Calculated properties

| Compound | Symmetry | Case | Method | Remark | Result |
|---|---|---|---|---|---|
| gaseous SiHMe | - | name: hydrido(methyl)silicon | G0W0@ωB97X-D3(BJ)//ωB97X-D3(BJ) | not checked against measurements | binding energy of the occupied level numbered 5 from the HOMO, degenerate sets counted once 22.7 eV |
| amorphous In-Ga-Zn oxide (In:Ga:Zn = 3:2:1) | - | Ga atom (bonded to 5 O at 1.86 to 2.05 Å), defect-free, quenched sample 4 | HSE06 on r2SCAN geometries | such values missed their lab check; a learned potential made the glass | quadrupole interaction constant C_Q of the ⁷¹Ga nucleus -21.3 MHz |
| Mo₃Al | Pm3̄n, no. 223 | vacancy-mediated migration of tantalum, substituting for Mo, as a complex with a vacant Mo site | RPBE on r2SCAN geometries | not checked against measurements | vacancy–solute binding energy, positive for attraction 0.17 eV |
| amorphous In-Ga-Zn oxide (In:Ga:Zn = 1:1:4) | - | Ga atom (bonded to 4 O; 3.13 Å from the defect) at an O vacancy with one H 3.8 Å away (charge -1; as H on metal; the missing O was bonded to 1 In, 1 Ga and 2 Zn; the metals nearest to the vacant site are Zn at 1.6 Å, In at 1.6 Å, Zn at 2.1 Å, Zn at 2.4 Å and Ga at 2.9 Å) | DFT (r2SCAN) | not checked against measurements; a learned potential made the glass; it may ionize in a larger cell; metals trap two of the electrons, and in HSE06 such forms are almost never as stable as charge +1; without the cell's charged background, about 0.2 eV higher per unit of positive charge; with the core hole its sign may differ | Ga 1s binding energy shift without final-state effects, relative to the Ga average in the defect-free film 0.44 eV; initial-state Ga 1s core-level shift (CLS) from the same atom's binding energy in the pristine structure -0.03 eV |
| H₃PO₄-mediated Si–O bond scission in the SiO₂ model cluster Si(OH)₂F-OSiH₃ in water | - | no explicit water beyond the model, etchant concentration 1 mol·L⁻¹, associative mechanism | DLPNO-CCSD(T)/CBS//B3LYP-D4 plus ωB97M-V/SMD solvation | this method missed its lab check; the change with temperature is unreliable | per-bond log10 TST rate (rate in s⁻¹) for 1 M etchant at T = 80 °C 1.4; per-bond log10 TST rate (rate in s⁻¹) for 1 M etchant at T = 160 °C 1.8 |
| HBr-adsorbed rutile GeO₂(110) (surface density 2.8 HBr nm⁻², no preadsorbed species) | - | cell area 1.07 nm² | r2SCAN+rVV10 | sensitive to the slab's thickness | ⟨q_Bader⟩, added Br, CN_Ge = 1 -0.49 e; average Br-Ge distance for added Br with 1 bonded Ge neighbors 2.413 Å |
| bare cubic TaN(100), distorted | - | N atom (bonded to 2 C and Sn; N-C 1.43 to 1.44 Å, N-Sn 2.13 Å) of intact adsorbed Sn(NMe2)4, coverage 0.65 per nm² | RPBE ΔSCF on r2SCAN+rVV10 geometries | its lab check passed, but had no case like this; the thin slab distorts; the surface is metastable, as it has a lower form; the slab is probably too thin, so it may be 0.4 eV off; at best metastable, as a reacted form is lower | binding energy of the N 1s photoemission line (zero at the Fermi level, calibrated using one measured line) 398.70 eV; binding energy offset of the nitrogen 1s photoemission peak from the substrate's own peak 0.25 eV |
| clean monoclinic HfO₂(1̄11) surface | - | surface Hf atom (bonded to 6 O, and to O of the adsorbate; 0.9 Å below the adsorbate-free surface's top heavy atom; one of 3 alike) beside reacted dicobalt hexacarbonyl tert-butylacetylene (rearranged), coverage 0.76 × 10¹⁴ cm⁻² | HSE06 ΔSCF on r2SCAN+rVV10 geometries | its lab check passed, but had no case like this; its calibration, in a metal, may not carry over; other products may be lower; less sure, as electrons probably drifted into a level that the hole pulls down; less sure for a transition metal in a compound | Hf 4f7/2 core-level binding energy (CLBE, from the surface's pre-adsorption vacuum level, aligned to one measured peak) 21.69 eV |
| amorphous gallium zinc oxide with an atomic Ga:Zn ratio of 1:2 | - | O atom (bonded to 1 Ga and 3 Zn; 2.73 Å from the defect) at an O vacancy holding one H (charge +1; as H on metal; the missing O was bonded to 1 Ga and 3 Zn; nearest metals Ga at 1.9 Å, Zn at 2.0 Å, Zn at 2.5 Å, Zn at 2.6 Å and Zn at 3.5 Å) | DFT (r2SCAN) | such values missed their lab check; a learned potential made the glass | ¹⁷O NMR quadrupolar coupling parameter C_Q 3.23 MHz; asymmetry parameter η of the electric field gradient tensor 0.44 |
| beta-gallia | C2/m, no. 12 | pair made of beryllium incorporated on the gallium sublattice and aluminum incorporated on the gallium sublattice (Be_Ga–Al_Ga), charge 0, spin 1/2, on the Ga site with 4 O at a mean 1.84 Å and the Ga site with 6 O at a mean 2.00 Å, about C1 symmetry, nucleus: O with 1 Be at 1.60 Å and 2 Ga at 1.83 to 1.94 Å, 2.7 Å from the atom with the most spin, the higher in isotropic coupling's size of 2 such | hybrid DFT (HSE06) | - | site-projected net spin of p character (PAW sphere) 0.019 electrons |
| non-centrosymmetric orthorhombic Pca21 Hf₀.₅Zr₀.₅O₂ with S on 1.56% of the anion positions | - | zero stress, single Hf₁₆Zr₁₆O₆₃S SQS, single domain, axis 1 ∥ long axis, axis 3 ∥ P (fluorite reference) | r2SCAN+rVV10 | - | clamped-ion piezoelectric constant e33 0.62 C/m2; internal-strain term of e33 -2.19 C/m2; clamped-ion elastic stiffness constant c33 426 GPa |
| gas-phase oxidative addition Ru(Me-amd)2(CO) + CH3OH → RuH(Me-amd)2(CH3O)(CO) | - | Me-amd: N,N'-dimethylacetamidinate | transition-state theory with Eckart tunneling on PW6B95-D3(BJ)//ωB97X-D3(BJ) | the same calculation in ωB97M-V missed its lab check on rates; part of the path wasn't followed, so the barrier may be higher; may be far slower at low pressure | log10 of the high-pressure-limit rate constant (cm³ molecule⁻¹ s⁻¹) at 100 °C -27.3; log10 of the high-pressure-limit rate constant (cm³ molecule⁻¹ s⁻¹) at 200 °C -24.8; log10 of the high-pressure-limit rate constant (cm³ molecule⁻¹ s⁻¹) at 300 °C -23.0; log10 of the high-pressure-limit rate constant (cm³ molecule⁻¹ s⁻¹) at 400 °C -21.7 |